DFT results

Crystal & Symmetry & Theory & Result & lab value \\
\hline
PtBr$_4$ & P2/c & r2SCAN+rVV10 & distance to the next valence band 0.16 eV & - \\
Y$_3$Mg$_3$Rh$_2$Ir & P-62m & DFT-r2SCAN & wavelength (dip in reflectance) 400 nm; reflectance (dip in reflectance) 54 % & - \\
NbCoSi & P4/nmm & DFT-r2SCAN & mean Bader charge (Nb) 1.08 e; mean Bader charge (Co) -0.54 e; mean Bader charge (Si) -0.54 e & - \\
BaCaMo2O8 & I-4m2 & DFT-r2SCAN & electron density of states mass 1.2 m_e; effective density of conduction states at 300 K 3.4e+19 per cm³; distance to the next conduction band 0.46 eV; hole mass 3.1 m_e; hole density of states mass 12 m_e; effective density of valence states at 300 K 1.1e+21 per cm³ & - \\
SrY$_5$ & Cm & DFT-r2SCAN & resistivity times mean free path along worst axis 105 ×10⁻¹⁶ Ω m² & - \\
Tl₂AgGaF₆ & #225 & r2SCAN shifted to the HSE06 gap & refractive index at long wavelengths 1.75; electronic permittivity 3.06; refractive index at 589 nm 1.78; Abbe number 39; onset of direct absorption at 1 per μm 5.24 eV; calculated onset above band gap 0.67 eV & - \\
RaGaSiH & P3m1 & DFT-r2SCAN & mean Bader basin volume (Ra) 30.4 Å³; mean Bader basin volume (Ga) 19.4 Å³; mean Bader basin volume (Si) 30.3 Å³; mean Bader basin volume (H) 8.3 Å³ & - \\
Au$_6$InAl & C2/m & DFT-r2SCAN & quadrupole coupling size (Al) 12.5 MHz; highest NQR line (Al) 3.62 MHz & - \\
Sb$_2$(SO$_4$)$_3$ & R-3 & r2SCAN shifted to the HSE06 gap & onset of direct absorption at 1 per μm 5.84 eV; calculated onset above band gap 0.06 eV; onset of direct absorption at 10 per μm 5.99 eV; direct absorption at 589 nm 0.00 per μm; efficiency of an ideal solar cell 0.5 μm thick by direct absorption 0.0 % & - \\
La$_2$Zn$_3$In$_2$ & C2/m & DFT-r2SCAN & resistivity times mean free path along worst axis 22.1 ×10⁻¹⁶ Ω m² & - \\
PtH14C10O4 & P-1 & r2SCAN+rVV10 & nearest neighbours (H–C) 1.08 Å; nearest neighbours (C–O) 1.28 Å; nearest neighbours (Pt–O) 1.98 Å & - \\
Cs$_3$Bi$_2$PuS$_6$ & C2/m & r2SCAN+rVV10 & site moments (Pu) 4.75 μB & - \\
Eu$_2$IrGa$_3$ & P6$_3$/mmc & DFT-r2SCAN & log moment slope with log volume 0.06; hydrostatic bulk modulus 77.1 GPa & - \\
La3ZnGa & Cmcm & DFT-r2SCAN & field gradient Vzz (Zn) -0.66 ×10²¹ V/m²; field gradient's asymmetry (Zn) 0.05; quadrupole coupling size (Zn) 1.95 MHz; highest NQR line (Zn) 0.586 MHz; field gradient Vzz (Ga) -0.61 ×10²¹ V/m²; field gradient's asymmetry (Ga) 0.25 & - \\
C$_{12}$H$_{16}$BN$_6$NaS$_3$ & P-1 & r2SCAN+rVV10 & formation energy -0.15 eV/atom & - \\
Mg$_2$AuZn & Cmcm & DFT-r2SCAN & colour CIELAB (L*) 92; colour CIELAB (a*) -1; colour CIELAB (b*) 0.00; colour CIELAB (C*) 1 & - \\
Zr3Ni4Ge4 & Immm & DFT-r2SCAN & volume 15.0 Å³/atom & - \\
Ca$_6$In$_5$Ga & Cmmm & DFT-r2SCAN & resistivity times mean free path along worst axis 15.1 ×10⁻¹⁶ Ω m² & - \\
Tl$_2$InUS$_4$ & P2/m & r2SCAN+rVV10 & site moments (In) 0.03 μB; site moments (U) 2.35 μB & - \\
AgInF5 & Immm & DFT-r2SCAN & mean spins with what they induce (Ag) 1 μB & - \\
Ba2GaMoO6 & I4/mmm & r2SCAN+U & bulk modulus 163 GPa & - \\
ReI$_3$ & P2$_1$/m & r2SCAN+rVV10 & energy above hull 0.0 meV/atom; cohesive energy 3.16 eV/atom; density 6.42 g/cm³; formation energy with spin-orbit coupling -0.048 eV/atom & ReI3 (phase not stated): density = 6.37 g/cm³, formation enthalpy = -10 kJ/mol (single crystal, 298 K) \\
Cm$_5$Nb$_2$O$_{12}$ & C2/m & DFT-r2SCAN & field gradient Vzz (Nb) -6.50 ×10²¹ V/m²; field gradient's asymmetry (Nb) 0.11; quadrupole coupling size (Nb) 50.3 MHz; highest NQR line (Nb) 8.38 MHz & - \\
Mg$_4$NiO$_5$ & C2/m & r2SCAN+U shifted to the HSE06 gap & onset of direct absorption at 1 per μm 5.80 eV; calculated onset above band gap 0.53 eV; onset of direct absorption at 10 per μm 5.89 eV; direct absorption at 589 nm 0.00 per μm; efficiency of an ideal solar cell 0.5 μm thick by direct absorption 0.0 % & - \\